Computed values

With HISS, we obtain for V_O + 2 F near the amorphous SiO2/amorphous InGaZnO4 interface, model 2 (5.7 Å into the a-SiO2 from interface 1) (remark: one site in one model; not checked against measurements) an energy released on binding 2 free F atoms at constant charge 0 of 10.80 eV, an Eb relative to 2 free F atoms (positive if bound), EF at the VBM of a-InGaZnO4 of 6.59 eV, an EB (positive = exothermic binding) from 2 atomic F, midgap EF in a-InGaZnO4 of 10.14 eV and a binding energy of 2 F relative to free atoms (positive = bound), with the Fermi level at the conduction band minimum of amorphous InGaZnO4 of 10.80 eV. With hybrid DFT (HSE06), we obtain for complex of one oxygen vacancy and 2 fluorine atoms near the a-HfO2/a-In3GaZn2O8 interface (6.4 Å into the a-In3GaZn2O8 from interface 1) (remark: one site in one model; a lower structure may be missing; not checked against measurements) an Eb relative to 2 free F atoms (positive if bound), EF at the VBM of a-In3GaZn2O8 of 2.69 eV, an EB (positive = exothermic binding) from 2 atomic F, midgap EF in a-In3GaZn2O8 of 4.96 eV and a binding energy of 2 F relative to free atoms (positive = bound), with the Fermi level at the conduction band minimum of amorphous In3GaZn2O8 of 7.22 eV. Calculations on an O vacancy with added 2 F near the interface of amorphous Al2O3 on bixbyite In2O3(001) (0.1 Å into the amorphous Al2O3 from interface 1) with hybrid DFT (HSE06) (remark: one site in one model; includes a wider rearrangement of the stack; not checked against measurements) yield an energy released on binding 2 free F atoms at constant charge 0 of 9.34 eV. Calculations on complex of one oxygen vacancy and 2 fluorine atoms near the a-Al2O3/a-InGaZnO4 interface (2.4 Å into the a-InGaZnO4 from interface 1) with hybrid DFT (HSE06) (remark: one site in one model; not checked against measurements) yield an energy released on binding 2 free F atoms at constant charge 0 of 9.95 eV. Calculations on complex of one oxygen vacancy and 2 fluorine atoms near the a-HfO2/a-InGa3Zn2O8 interface (0.1 Å into the a-HfO2 from interface 2) with DFT (r2SCAN) (remark: one site in one model; the defect moves or rebonds away from this site; a lower structure may be missing; not checked against measurements) yield an EB (positive = exothermic binding) from 2 atomic F, midgap EF in a-InGa3Zn2O8 of 6.90 eV and a binding energy of 2 F relative to free atoms (positive = bound), with the Fermi level at the conduction band minimum of amorphous InGa3Zn2O8 of 8.61 eV. Calculations on complex of one oxygen vacancy and 2 fluorine atoms near the a-Al2O3/a-In3GaZn2O8 interface (5.2 Å into the a-Al2O3 from interface 1) with HISS (remark: one site in one model; a nearby site is lower; a lower state of another sort isn't counted; a lower structure may be missing; not checked against measurements) yield an Eb relative to 2 free F atoms (positive if bound), EF at the VBM of a-In3GaZn2O8 of 3.99 eV, an EB (positive = exothermic binding) from 2 atomic F, midgap EF in a-In3GaZn2O8 of 7.17 eV and a binding energy of 2 F relative to free atoms (positive = bound), with the Fermi level at the conduction band minimum of amorphous In3GaZn2O8 of 10.36 eV. With DFT (r2SCAN), we obtain for complex of one oxygen vacancy and 2 fluorine atoms near the a-HfO2/a-In2O3 interface (2.4 Å into the a-In2O3 from interface 1) (remark: one site in one model; a lower structure may be missing; not checked against measurements) an Eb relative to 2 free F atoms (positive if bound), EF at the VBM of a-In2O3 of 6.24 eV, an EB (positive = exothermic binding) from 2 atomic F, midgap EF in a-In2O3 of 7.37 eV and a binding energy of 2 F relative to free atoms (positive = bound), with the Fermi level at the conduction band minimum of amorphous In2O3 of 8.49 eV. Calculations on complex of one oxygen vacancy and 2 fluorine atoms near the a-Al2O3/a-InGaZn4O7 interface (0.2 Å into the a-InGaZn4O7 from interface 2) with hybrid DFT (HSE06) (remark: one site in one model; a lower structure may be missing; not checked against measurements) yield an Eb relative to 2 free F atoms (positive if bound), EF at the VBM of a-InGaZn4O7 of 5.05 eV and an EB (positive = exothermic binding) from 2 atomic F, midgap EF in a-InGaZn4O7 of 7.52 eV.